First-principles data

monoclinic Ra2MoO3F4 (space group Cc); DFT (r2SCAN); average Bader charge of Ra: 1.76 e; average Bader charge of Mo: 2.87 e; average Bader charge of O: -1.02 e; average Bader charge of F: -0.83 e
tetragonal FeNi3Al4 (space group P4/mmm); DFT (r2SCAN); average Bader charge of Fe: -1.34 e; average Bader charge of Ni: -1.91 e; average Bader charge of Al: 1.76 e
WNi15Al4 (space group P4/mmm); DFT (r2SCAN); average Bader charge of W: 0.86 e; average Bader charge of Ni: -0.60 e; average Bader charge of Al: 2.02 e
tetragonal KTlCu2F6 (space group I422); r²SCAN+U; average Bader charge of K: 0.90 e; average Bader charge of Tl: 0.89 e; average Bader charge of Cu: 1.43 e; average Bader charge of F: -0.77 e
tetragonal Cu5SiSb (space group P4/mmm); DFT (r2SCAN); average Bader charge of Cu: 0.02 e; average Bader charge of Si: 0.08 e; average Bader charge of Sb: -0.16 e
Sr2MgAu3In4 (space group P-4m2); DFT (r2SCAN); average Bader charge of Sr: 1.42 e; average Bader charge of Mg: 1.43 e; average Bader charge of Au: -1.28 e; average Bader charge of In: -0.10 e
hexagonal La2Rh9B6 (space group P6/mmm); DFT (r2SCAN); average Bader charge of La: 1.66 e; average Bader charge of Rh: -0.34 e; average Bader charge of B: -0.04 e
tetragonal Ti5MoBi2 (space group I4/mmm); DFT (r2SCAN); average Bader charge of Ti: 0.74 e; average Bader charge of Mo: -1.33 e; average Bader charge of Bi: -1.18 e
tetragonal VPdAsO (space group P4/nmm); DFT (r2SCAN); average Bader charge of V: 1.65 e; average Bader charge of Pd: -0.09 e; average Bader charge of As: -0.31 e; average Bader charge of O: -1.25 e
hexagonal CuAuSb3 (space group P-6c2); DFT (r2SCAN); average Bader charge of Cu: -0.07 e; average Bader charge of Au: -0.44 e; average Bader charge of Sb: 0.17 e
C12H14AgN7O3 (space group C2/c); r²SCAN+rVV10; average Bader charge of Ag: 0.62 e; average Bader charge of C: 0.56 e; average Bader charge of O: -0.58 e; average Bader charge of N: -0.96 e; average Bader charge of H: 0.08 e
monoclinic SbBO3 (space group Cc); r²SCAN+rVV10; average Bader charge of Sb: 2.07 e; average Bader charge of B: 2.42 e; average Bader charge of O: -1.50 e
orthorhombic NaMgAsO4 (space group Pnma); DFT (r2SCAN); average Bader charge of Na: 0.88 e; average Bader charge of Mg: 1.78 e; average Bader charge of As: 2.80 e; average Bader charge of O: -1.36 e
La2Pd3PtAl4 (space group P-4m2); DFT (r2SCAN); average Bader charge of La: 1.57 e; average Bader charge of Pd: -2.23 e; average Bader charge of Pt: -2.28 e; average Bader charge of Al: 1.46 e
B2 PdBe (space group Pm-3m); DFT (r2SCAN); average Bader charge of Pd: -1.53 e; average Bader charge of Be: 1.53 e
tetragonal SrPdPtGe2 (space group P4/nmm); DFT (r2SCAN); average Bader charge of Sr: 1.42 e; average Bader charge of Pd: -0.58 e; average Bader charge of Pt: -1.21 e; average Bader charge of Ge: 0.19 e